Simulation summary

crystal, space group, method, remark, mixing enthalpy with respect to P4mm Ag4TeSe and P4mm Au4TeSe [meV atom⁻¹]
Ag2Au2TeSe, Cmm2, vdW-DF3-opt1, doubtful: the cell and its end members may not have kept one structure, -31.81